Simulation summary

With DFT-LDA, we obtain for a single GaSe-type InS layer on a single ZrSe2 layer in parallel orientation and AbC BccB registry (site letters run upward, cations lowercase and anions uppercase, layers constrained to equal in-plane lattice constants) (remark: not checked against measurements) a computed electronic band gap of 0.40 eV.
With r2SCAN meta-GGA, we obtain for W at the Σ5 (001) twist GB in fcc Ir (one solute per 0.74 nm² of boundary area) (remark: not checked against measurements) a solute segregation energy at the fracture surface, lowest-energy site of both surfaces, relative to a substitutional site in bulk Ir (negative means attraction to the surface) of -0.36 eV.
With r2SCAN with semicore states, we obtain for an O atom (bonded to 3 In at 2.07 to 2.16 Å) in amorphous In-Zn oxide (In:Zn = 2:1) (defect-free, quenched sample 8) (remark: such values missed their lab check; a learned potential made the glass) a ¹⁷O quadrupolar coupling constant C_Q of 3.80 MHz.
Calculations on Sn on the As site in zincblende gallium arsenide in No. 216 (charge 0, spin 1/2, about C1 symmetry, nucleus: As with 4 Ga at 2.45 to 2.47 Å, 3.99 Å from the atom with the most spin) with r2SCAN on HSE06 geometries (remark: probably depends on the cell's size; sensitive to the k-mesh) yield a net unpaired spin inside the atomic Voronoi polyhedron of 0.042 electrons.
With harmonic transition-state theory on RPBE//rev-vdW-DF2, we obtain for the reaction Cu(acac)* → Cu* + acac* on Al/Cu-terminated θ-CuAl2(101) (acac: acetylacetonate) (remark: the surface itself rearranges; no saddle, as the path falls straight to the products) a log10 of the forward rate coefficient in s⁻¹ at 200 °C of 12.7, a log10 of the forward rate coefficient in s⁻¹ at 300 °C of 12.6, a log10 of the forward rate coefficient in s⁻¹ at 400 °C of 12.6 and a common logarithm of the rate constant of the back reaction in s⁻¹ per site, at 300 °C and unit coverages of 10.4.
With PBEsol (partly with r2SCAN force constants) + T-matrix and Boltzmann transport, we obtain for Fe on the In site in indium gallium zinc oxide (ZnInGaO4) in No. 160 (modeled as ordered, net defect charge +1 e, 2S = 4, defects at 1 × 10²⁶ m⁻³, scattering by free carriers omitted) (remark: the same calculation in r2SCAN missed its lab check on dopants that give free carriers; the defect's scattering is probably a little low; leaves out scattering by the defect's spin or reorientation; the change in the bonds probably reaches beyond the atoms calculated; the real, disordered material conducts heat much less well) a lattice thermal conductivity perpendicular to the c axis at 300 K of 19.1 W/mK and a phonon thermal conductivity parallel to the c-axis at T = 300 K of 13.5 W/mK.
Calculations on a Si atom (in C6H16NSi; bonded to 2 H and N, and to N of the surface) of reacted SiH3(NiPr2) (split into C6H16NSi (on Ga and N) and H (on Ga)) on clean (10-10)-oriented GaN surface (adsorption density 1.01 nm⁻²) with r2SCAN on r2SCAN+rVV10 geometries (remark: other products may be lower) yield a net Bader charge of the silicon atom in the ground state of 2.81 e, a Bader atomic charge q(Si) in the core-hole final state, hole charge counted of 2.27 e and a core-hole-induced increase in the adsorbate's Bader electron count (overestimates CT) of 0.44.
With rev-vdW-DF2, we obtain for the band of the Hf-O stretch of OH bonded to Hf (one mode per cell) at the reacting site before the step Hf-O-H* + Hf(NMe2)4 → Hf-O-Hf(NMe2)3* + HNMe2 (earlier: HfCl4 binds at O-H and loses Cl as HCl, then H2O replaces the grafted group's Cl with OH, releasing HCl (three times)) on low-cristobalite SiO2(101) (single-silanol coverage: 4.9 nm⁻²) (computational cell 1.6 nm² in area) (remark: such values missed their lab check in r2SCAN+rVV10; less sure, as it couples to atoms that were held) a ν̃_harm of 685 1/cm.
With rev-vdW-DF2, we obtain for H transfer from adsorbed CH3CNCH3 to the Ni/Si-terminated NiSi(010) surface (unit cell with b < a < c) to give CH3CNCH2* and H* a length of the breaking C-H bond in the transition state of 1.60 Å, a magnitude of the imaginary frequency at the transition state in the rigid-slab approximation of 794 1/cm, a Q_ads^TS (Bader, net) of -1.54 e and a ΔE_ZPE‡ for the forward reaction of -0.16 eV.
With r2SCAN meta-GGA, we obtain for a Ga atom (bonded to 4 O; 3.91 Å from the defect) at interstitial H (charge -1; as H on metal; nearest metals Ga at 1.6 Å, Ga at 2.3 Å, Ga at 2.6 Å, Ga at 3.0 Å and Ga at 3.2 Å) in amorphous ternary oxide containing gallium and zinc in a mole ratio of 5 to 1 (remark: not checked against measurements; a learned potential made the glass; usually not the lowest form at this charge; without the cell's charged background, about 0.2 eV higher per unit of positive charge; with the core hole its sign may differ) an initial-state contribution to the Ga 1s binding energy shift from the average over Ga atoms in the defect-free film of 0.24 eV and an initial-state ΔBE(Ga 1s) vs. the same atom without the defect of 0.08 eV.
With PBEsol at r2SCAN's lattice, we obtain for C on O's site next to Ge on Zr's site in monoclinic ZrO2 in P21/c (charge +2, at a 3-fold site of O, C1 symmetry) a mean C–O distance (defect C to 2 O neighbours) of 1.286 Å.
Calculations on Mg_2 cluster on the bare buckled-dimer Si(100) surface in its p(2×2) cell (no reaction with the surface) with DFT (PBEsol) (remark: the same calculation in r2SCAN+rVV10 missed its lab check) yield an E(heaped or upright) − E(flat-lying) of 1.35 eV.
With HSE06 hybrid DFT, we obtain for the Sn interstitial in cubic aluminum arsenide (most stable configuration on the diffusion path) (remark: a rival form or path lies close; not checked against measurements) a diagonal component of the isotropic elastic dipole tensor, P11 = P22 = P33 (charge state +2, EF at VBM, positive for lattice expansion) of 12.3 eV.
Calculations on Ca on the Al site paired with Zr on the Al site in α-alumina (charge 0, atom: O with 2 Al at 1.84 to 1.86 Å, 1 Zr at 2.08 Å and 1 Ca at 2.36 Å, 2.1 Å from the defect) with HSE06 ΔSCF on r2SCAN geometries (remark: such values missed their lab check) yield a ΔEB(O 1s) relative to the perfect crystal of -0.42 eV.
With HSE06 at r2SCAN's lattice, we obtain for C on the O site paired with C on the O site in ferroelectric orthorhombic hafnium oxide (q = 0, 4-coordinate O site, point group C1) a length of the defect's C-C bond of 1.371 Å.
Calculations on the reaction Si-O + HBr → Si-Br + H-O of one molecule with one Si-O bond in methylated silica glass (SiCOH) with three Si atoms per methyl group (simulation cell Si30C10O55H30) (at one 1.63 Å bond picked for a low product, with the attacked Si bonded to 3 O and 1 C, and the leaving O to 2 Si at an angle of 151° to the bond, in the product) with r2SCAN+rVV10 (remark: the glass is a bond-switching model) yield a partial charge of the attacked silicon from Bader analysis of 3.03 e, a Bader effective charge of the departing O atom of -1.45 e, a QTAIM charge of the molecule's Br atom of -0.70 e and a QTAIM charge of the transferred H atom of 0.63 e.
With RPBE on r2SCAN+rVV10 geometries, we obtain for a shorted capacitor of wurtzite Al0.67Sc0.33N (0001) on Mo(110) and under Ru(0001) (8 cation planes thick, ordered alloy with zigzag chains of the rarer cation, bcc Mo and hcp Ru strained to fit the film, abrupt single-domain model) (remark: not checked against measurements; an energy is sensitive to the k-mesh) a Eup − E_down per unit area of -0.61 J m-2.
With r2SCAN+rVV10, we obtain for the band of the N-C stretch of CH3 bonded to N (mixed with the C-C stretch of CH3 bonded to C; the 2nd highest in wavenumber of 3 such; one mode per cell) at the reacting site after the step N-H* + Hf(NEtMe)4 → N-Hf(NEtMe)3* + HNEtMe on β-Si3N4(0001) with 6.0 NH2 and 6.0 NH per nm² (1.5 nm² cell) (remark: the product may have lower forms) a contribution of the assigned motion to the band of 40 %.
Calculations on the gas-phase ligand exchange Pt(CH2CHCH2)2 + BH3 → PtH(CH2CHCH2) + BH2CH2CHCH2 with transition-state theory with Eckart tunneling on r2SCAN-D4//ωB97X-D3(BJ) (remark: not checked against measurements) yield a log10 rate constant (cm3 molecule-1 s-1, 100 °C, high-P limit) of -18.1, a log10 rate constant (cm3 molecule-1 s-1, 200 °C, high-P limit) of -15.6, a log10 rate constant (cm3 molecule-1 s-1, 300 °C, high-P limit) of -14.0 and a log10 rate constant (cm3 molecule-1 s-1, 400 °C, high-P limit) of -13.3.
With r2SCAN meta-GGA, we obtain for an O atom (bonded to 4 In; 3.60 Å from the defect) at two interstitial H from a split H2 (charge 0; as one H on metal and a hydroxyl; the metals nearest to either H are In at 1.7 Å, In at 2.7 Å, In at 2.8 Å, In at 2.9 Å and In at 3.2 Å) in amorphous In2O3 (a-In2O3) (remark: such values missed their lab check; a learned potential made the glass; includes a lasting rearrangement of the glass) a ¹⁷O quadrupolar coupling constant C_Q of -2.95 MHz and an EFG asymmetry parameter η of 0.62.
Calculations on cleavage of the Co(CO)2(NO)–pyridine dative bond in gas-phase Co(CO)2(NO)(py), giving Co(CO)2(NO) + pyridine (py: pyridine) with B2GP-PLYP-D3(BJ)//ωB97X-D3(BJ) (remark: not checked against measurements) yield a BDE(0 K) of 1.23 eV.
With HSE06 hybrid DFT, we obtain for a vacancy of O next to a vacancy of Zr in HfZrO4 in Pc (on the O site with 2 Hf + 2 Zr neighbours at a mean 2.19 Å, net spin 0 μB at charge +2 and 1 μB at charge +1, in a metastable form at charge +1) an E(2+/+) - E_VBM of 1.44 eV and an E_CBM - E(2+/+) of 4.18 eV.
Calculations on the decomposition of adsorbed SiH2I2 to adsorbed SiH2I and adsorbed I on silicon-terminated tetragonal WSi2(112) with 14.5 extra silicon atoms preadsorbed per square nanometer (slab area 1.24 × 10⁻¹⁴ cm² per cell) with harmonic transition-state theory on RPBE//rev-vdW-DF2 (remark: the barrier may be far too high, as the path may not begin at the reactant's lowest pose; the search may have missed a lower arrangement of the layer) yield a log10 of the fraction of gas-phase collisions with the surface that lead to reaction at 300 °C of -8.2.
Calculations on (001)-oriented polar orthorhombic Hf0.5Zr0.5O2 (space group Pca2_1) between short-circuited titanium-terminated TiN(111) electrodes (8 cation planes thick, ordered alloy, rock-salt TiN strained to fit the film, abrupt single-domain model, polarization counted from cubic fluorite, with Ta in place of all the outermost cations and 1/2 O added for each outermost cation at its top interface, polarized toward the top interface) with RPBE on r2SCAN+rVV10 geometries (remark: not checked against measurements; the reference film became distorted at an interface) yield a top-contact Schottky barrier for electrons minus that of the stoichiometric contact of 0.69 eV.